Computed values

Ruddlesden-Popper Sr2HfO4 (I4/mmm) (+2% axial strain along [100] at fixed cross-section) was studied in DFT-PBE, where its ⟨d_NN⟩ equals 2.180 Å, its minimum distance from O to its nearest neighbors equals 2.057 Å and its longest O bond length in the first coordination shell equals 2.100 Å. Within DFT-PBEsol, rhombohedral Ba2LaTaO6 (R-3) ((0001) in-plane biaxial strain of +2%, no out-of-plane cell relaxation) is found to have a ⟨d_NN⟩ of 2.209 Å, a minimum distance from Ba to its nearest neighbors of 2.768 Å and a longest Ba bond length in the first coordination shell of 3.203 Å. Within DFT-r2SCAN, orthorhombic ordered Ge0.4Si0.6 (Imm2) (+1% axial strain along [001] at fixed cross-section) is found to have a ⟨d_NN⟩ of 2.392 Å, a minimum distance from Si to its nearest neighbors of 2.374 Å and a longest Si bond length in the first coordination shell of 2.409 Å. tetragonal Fe6Ga2C (P4/mmm) ((100) in-plane biaxial strain of -3.6%, no out-of-plane cell relaxation) was studied in DFT-PBEsol, where its ⟨d_NN⟩ equals 2.105 Å, its minimum distance from Ga to its nearest neighbors equals 2.474 Å and its longest Ga bond length in the first coordination shell equals 2.617 Å.